Q: What does r²SCAN give for TiGeO₄ [#82] ((001) in-plane biaxial strain of +1.5%, no out-of-plane cell relaxation)?
A: The energy relative to the unstrained cell is 0.568 meV/atom and the mean in-plane stress, positive in tension is 0.289 GPa.

Q: What does r²SCAN give for the cesium lanthanum sulfide CsLaS₂ [#194] (remark: without LO-TO splitting)?
A: The highest zone-center phonon frequency is 267 cm⁻¹.

Q: What does WC give for the indium silicide In₂Si₅ [#166] (remark: doubtful: it includes the strain energy of another functional's geometry)?
A: The formation energy is 0.34 eV per atom.

Task: estimate the MACE-MPA-0 (machine-learned potential) result for Ta2MnPd9 [I4/mmm] (+2.4% uniaxial strain along [100]) (remark: not the ground state).
Answer: volume 15.7 Å³ per atom

Task: estimate the HSE06 result for the Nb-Cr-Mn-Co compound Nb₂CrMn₃Co₆ [#12].
Answer: calculated band gap 0.00 eV

Q: What does PBEsol give for the Y-Au compound YAu [#63]?
A: The density of states within about 0.2 eV of the Fermi level is 0.699 states/eV per atom and the mean Fermi velocity is 3.797 10⁵ m/s.

Task: estimate the PBEsol result for the Pd-Co compound Pd₆Co [#12] (remark: without LO-TO splitting).
Answer: highest zone-center phonon frequency 223 cm⁻¹

Task: estimate the TASK result for CaBaNH [#186] (+2.4% axial strain along [0001] at fixed cross-section).
Answer: calculated smallest direct gap 2.849 eV

Q: What does LDA give for LaMnNP [P4/nmm] (+1.5% biaxial strain in the (001) plane)?
A: The density of states within about 0.2 eV of the Fermi level is 0.544 states/eV per atom, the spin polarisation near the Fermi level is 3.02 % and the largest spin moment on one atom is 0.337 μB.

Task: estimate the PBEsol+DMFT result for C15 ZrMn2 [Fd-3m].
Answer: largest lasting moment of a d shell in the paramagnet 0.867 μB, largest instantaneous moment of a d shell 2.210 μB and mass enhancement of the quasiparticles 1.912

Task: estimate the GLLB-SC result for ordered Si₀.₅Sn₀.₅ [#82] ((001) biaxial strain, ε = -1.6%).
Answer: mean electron effective mass 0.26 electron masses

Q: What does HSE06 give for BeCaO2 [I-42d] (+0.5% biaxial strain in the (001) plane)?
A: The lattice constant a is 5.038 Å, the lattice constant c is 6.423 Å, the density is 3.304 g/cm³, the mean distance to the nearest neighbour is 1.832 Å, the shortest distance from Be to its first shell of neighbours is 1.671 Å and the longest distance from Be to its first shell of neighbours is 1.671 Å.

Q: What does mBEEF give for the scandium zinc tin silicide Sc₆Zn₆SnSi₂ [#12] (remark: doubtful: it includes the strain energy of another functional's geometry)?
A: The formation energy is -0.44 eV per atom.

In experiments on ZnAl2O4 (gahnite, Fd-3m), the shear modulus is 95.1 GPa (Voigt-Reuss-Hill average, Brillouin scattering). In experiments on ZnAl2O4 (spinel, Fd-3m), the Young's modulus is 242 GPa (ceramic, fully dense).
Task: estimate the PBEsol result for zinc aluminate [#111].
Answer: shear modulus (Hill average) 51.63 GPa, Young's modulus (Hill average) 135.3 GPa, elastic constant C11 163.8 GPa, elastic constant C12 118.9 GPa and elastic constant C13 91.22 GPa

Task: estimate the rigid-ion Morse (force field) result for the magnesium manganese oxide Mg₃MnO₄ [#65].
Answer: shear modulus (Hill average) 93.44 GPa, Young's modulus (Hill average) 233.9 GPa, Poisson's ratio (Hill average) 0.252, longitudinal speed of sound in a polycrystal 8.352 km/s, transverse speed of sound in a polycrystal 4.813 km/s and elastic Debye temperature 741.7 K

Q: What does r²SCAN give for the chromium titanium telluride CrTi₂Te₄ [#12] (parallel magnetic moments)?
A: The density of states within about 0.4 eV of the Fermi level is 0.572 states/eV per atom, the spin polarisation near the Fermi level is -1.79 % and the largest spin moment on one atom is 3.622 μB.

Task: estimate the TM result for the tungsten titanium molybdenum oxide WTiMo₂O₈ [#8].
Answer: calculated band gap 0.00 eV

Task: estimate the HSE06 result for the Fe-In compound Fe₂In₃ [#164] ((0001) in-plane biaxial strain of +2%, no out-of-plane cell relaxation).
Answer: calculated band gap 0.00 eV

Q: What does LDA give for AlGa2 [I4/mmm]?
A: The calculated band gap is 0.00 eV.

Task: estimate the LDA result for the magnesium scandium arsenide Mg₂ScAs₂ [#164] ((10-10) biaxial strain, ε = -3%).
Answer: calculated band gap 0.00 eV

Task: estimate the PBEsol result for the scandium sulfide Sc₃S₂ [#166] ((10-10) biaxial strain, ε = -4.5%).
Answer: density of states within about 0.2 eV of the Fermi level 0.832 states/eV per atom, energy relative to the unstrained cell 40.95 meV/atom and mean in-plane stress, positive in tension -7.539 GPa

Q: What does PBEsol give for the titanium tin oxide TiSn₃O₈ [#71] ((001) biaxial strain, ε = -1%)?
A: The calculated smallest direct gap is 2.020 eV.

Task: estimate the r²SCAN result for FeLuNO [#123].
Answer: bulk modulus 167 GPa

Task: estimate the r²SCAN result for CoCu₂Sr₂O₂Se₂ [#139].
Answer: calculated band gap 0.00 eV

Q: What does r2SCAN+D3(BJ) give for HfTi2Te6 [P-31m]?
A: The calculated band gap is 0.00 eV.

Q: What does rev-vdW-DF2 give for Te3As4 [R-3m] (+1.5% uniaxial strain along [0001])?
A: The volume is 26.3 Å³ per atom.

Task: estimate the HSE06 result for CaVCrB6 [Imm2].
Answer: volume 9.3 Å³ per atom

Task: estimate the r²SCAN result for Sr3Ga2As4 [C2/c] (+1.6% biaxial strain in the (100) plane).
Answer: mean electron effective mass 0.35 electron masses

Task: estimate the r²SCAN result for Ta6WMo [Cmmm].
Answer: density of states within about 0.4 eV of the Fermi level 1.051 states/eV per atom and energy relative to the I4/mmm order -0.481 meV/atom

Q: What does GFN1-xTB (tight binding) give for ordered Ge₀.₂Si₀.₈C [#8]?
A: The lowest optical phonon at the zone centre (negative if imaginary) is 184.4 cm⁻¹.

Q: What does SevenNet-0 (machine-learned potential) give for the Ta-Fe-Ir compound Ta₄FeIr₃ [#139] (remark: without LO-TO splitting)?
A: The highest zone-center phonon frequency is 178 cm⁻¹.

Task: estimate the PBEsol result for ordered PbS₀.₆₂₅Se₀.₁₂₅Te₀.₂₅ [#10] (+3% strain applied along the [001] axis).
Answer: energy relative to the unstrained cell 3.622 meV/atom and uniaxial stress, positive in tension 1.502 GPa